According to rev-vdW-DF2, the band of the rock of CH3 bonded to C (mixed with the C-C stretch of CH3 bonded to C; symmetric N-C stretch of CH2 bonded to C and N; the 3rd highest in wavenumber of 7 such; one mode per cell) at the reacting site after the step O-H* + Hf(NEt2)4 → O-Hf(NEt2)3* + HNEt2 on (101) surface of α-cristobalite SiO2 with 4.9 Q³ silanols/nm² (1.6 nm² cell) (remark: not checked against measurements; the product may have lower forms) has an IIR per cell (E ⊥ surface) of 0.4 km/mol.
At the r²SCAN+rVV10 level, the band of the bend of OH bonded to two Al (mixed with the Al-O stretch of OH bonded to two Al; the 3rd highest in wavenumber of 4 such; 2 modes per cell) at the reacting site after the step O-H* + Hf(MeCp)2Me(OMe) → O-Hf(MeCp)2(OMe)* + CH4 on hydroxylated α-Al2O3(0001), with 15.3 bridging OH per nm² (1.4 nm² cell) (remark: not checked against measurements; the product may have lower forms; less sure, as it couples to atoms that were held) shows an IIR per cell (E ⊥ surface) of 26 km/mol.
At the r²SCAN+rVV10 level, the band of the antisymmetric Rh-N stretch of NH2 bonded to two Rh (2 modes per cell) at the reacting site after the step N2H4 → NH2* + NH2* (N2H4 dissociates at its N-N bond) on uncovered (111) face of rhodium (1.0 nm² cell) (remark: not checked against measurements; the product may have lower forms) shows an IIR per cell (E ⊥ surface) of 0.0 km/mol.
At the rev-vdW-DF2 level, the band of the torsion of CH3 bonded to N (4 modes per cell) at the reacting site after the step Hf(NMe2)4 → Hf(NMe2)3* + NMe2* on uncovered (111) face of iridium (1.0 nm² cell) (remark: not checked against measurements; the product may have lower forms) shows an IIR per cell (E ⊥ surface) of 0.5 km/mol.
At the r²SCAN+rVV10 level, the band of the C-C stretch of CH3 bonded to C (mixed with the O-C stretch of CH bonded to two C and O; the lower in wavenumber of 2 such; one mode per cell) at the reacting site before the step O-AlMe(OiPr)* + H2O → O-Al(OH)(OiPr)* + CH4 (earlier: AlMe2(OiPr) monomer binds at O-H and loses Me as CH4) on a-InGaZnO4 surface at a coverage of 6.9 OH/nm² (1.2 nm² cell) (remark: not checked against measurements; one small patch, and a learned potential made the glass) shows an IIR per cell (E ⊥ surface) of 26 km/mol.
At the PBEsol level, the band of the twist of CH2 bonded to C and S (mixed with the rock of CH3 bonded to C; the higher in wavenumber of 2 such; one mode per cell) at the reacting site after the step EtSH → SEt* + H* (EtSH dissociates at a bond to H) on uncovered (111) face of copper (0.9 nm² cell) (remark: not checked against measurements; the product may have lower forms) shows an IIR per cell (E ⊥ surface) of 0.3 km/mol.
At the rev-vdW-DF2 level, the band of the symmetric La-O stretch of OH bonded to Hf and two La (mixed with the antisymmetric La-O stretch of O bonded to Hf and three La; skeletal bend at Hf bonded to two Cl and four O; one mode per cell) at the reacting site after the step O-HfCl3* + H2O → O-HfCl2(OH)* + HCl (earlier: HfCl4 binds at O-H and loses Cl as HCl) on (0001)-oriented hexagonal La2O3 with a hydroxylated surface (OH coverage: 10.0 nm⁻²) (1.2 nm² cell) (remark: not checked against measurements; one of several forms of this termination; the product may have lower forms; less sure, as it couples to atoms that were held) shows an IIR per cell (E ⊥ surface) of 13 km/mol.
At the rev-vdW-DF2 level, the band of the umbrella of CH3 bonded to N (one mode per cell) at the reacting site after the step NMe2* → MeN=CH2* + H* (earlier: NMe2 is adsorbed alone) on uncovered (0001) face of ruthenium (1.0 nm² cell) (remark: not checked against measurements; the product may have lower forms) shows an IIR per cell (E ⊥ surface) of 0.0 km/mol.
According to PBEsol, the band of the Hf-N stretch of N bonded to two C and Hf (one mode per cell) at the reacting site after the step Hf(NEtMe)4 → Hf(NEtMe)3* + NEtMe* on pristine Ge(100) in the p(2×2) asymmetric-dimer structure (1.3 nm² cell) (remark: not checked against measurements; another conformer than in r2SCAN+rVV10; the product may have lower forms) has an IIR per cell (E ⊥ surface) of 4.4 km/mol.
At the rev-vdW-DF2 level, the band of the C-H stretch of CH3 bonded to N (the lower in wavenumber of 2 such; one mode per cell) at the reacting site after the step SiMe3(NMe2) → SiMe3* + NMe2* on InAs(110) (bare) (1.6 nm² cell) (remark: not checked against measurements; the product may have lower forms) shows an IIR per cell (E ⊥ surface) of 8.5 km/mol.
According to PBEsol, the band of the Hf-N stretch of NH2 bonded to Hf and N (mixed with the symmetric Hf-N stretch of NH2 bonded to Hf and Si; one mode per cell) at the reacting site after the step N-HfCl3* + N2H4 → N-HfCl2(NHNH2)* + HCl (earlier: HfCl4 binds at N-H and loses Cl as HCl) on β-Si3N4(0001) with NH2 and NH coverages of 6.0 and 6.0 nm⁻² (1.5 nm² cell) (remark: not checked against measurements; the product may have lower forms; less sure, as it couples to atoms that were held) has an IIR per cell (E ⊥ surface) of 0.6 km/mol.
At the r²SCAN+rVV10 level, the band of the Al-N stretch of NH2 bonded to Al and Hf (mixed with the antisymmetric Al-N stretch of NH bonded to three Al; one mode per cell) at the reacting site after the step N-H* + HfCl4 → N-HfCl3* + HCl on NH2/H-terminated AlN(10-10) (one NH2 on each surface Al, one H on each surface N) (0.9 nm² cell) (remark: not checked against measurements; noisy force constants; the product may have lower forms) shows an IIR per cell (E ⊥ surface) of 9.4 km/mol.
According to rev-vdW-DF2, the band of the symmetric Hf-O stretch of OH bonded to two Hf (mixed with the antisymmetric Hf-O stretch of O bonded to four Hf; one mode per cell) at the reacting site after the step O-HfCl3* + H2O → O-HfCl2(OH)* + HCl (earlier: HfCl4 binds at O-H and loses Cl as HCl) on hydroxylated m-HfO2(-111) with 2.3 terminal and 2.3 bridging OH groups per nm² (1.3 nm² cell) (remark: not checked against measurements; the product may have lower forms; less sure, as it couples to atoms that were held) has an IIR per cell (E ⊥ surface) of 13 km/mol.
According to rev-vdW-DF2, the band of the symmetric W-N stretch of N bonded to two C and two W (mixed with the motion of the slab's own bonds; one mode per cell) at the reacting site after the step SiMe3(NMe2) → SiMe3* + NMe2* on uncovered (110) face of tungsten (1.1 nm² cell) (remark: not checked against measurements; the product may have lower forms) has an IIR per cell (E ⊥ surface) of 0.8 km/mol.
At the PBEsol level, the band of the scissor of SH2 bonded to Zn (3 modes per cell) at the reacting site before the step S-H* + MoO2Cl2 → S-MoO2Cl* + HCl on one-third dissociated H2S monolayer on zinc-blende ZnS(110) (one molecule per surface Zn, fragments SH and H) (1.2 nm² cell) (remark: not checked against measurements) shows an IIR per cell (E ⊥ surface) of 6.3 km/mol.
At the rev-vdW-DF2 level, the band of the antisymmetric Si-C stretch of CH3 bonded to Si (mixed with the rock of CH3 bonded to Si; the higher in wavenumber of 2 such; one mode per cell) at the reacting site after the step SiMe3Cl → SiMe3* + Cl* on pristine Si(100) in the p(2×2) asymmetric-dimer structure (1.2 nm² cell) (remark: not checked against measurements; the product may have lower forms) shows an IIR per cell (E ⊥ surface) of 0.0 km/mol.
According to r²SCAN+rVV10, the band of the symmetric C-H stretch of CH3 bonded to three Mo (one mode per cell) at the reacting site before the step Me* + H* → CH4 (earlier: CH4 dissociates at a bond to H) on bare Mo(110) (1.1 nm² cell) (remark: not checked against measurements) has an IIR per cell (E ⊥ surface) of 0.1 km/mol.